compound & symmetry & functional & D(E) averaged from about 0.2 eV below to about 0.2 eV above E$_{F}$ [states/eV per atom] & average electron speed at the Fermi level [10⁵ m/s] & DOS spin polarization near E$_{F}$ [%] & maximum local spin moment [μ_B] \\
\hline
CoFe$_{2}$Si & Fm-3m & DFT (LDA) & 1.308 & 1.888 & -47.01 & 1.618 \\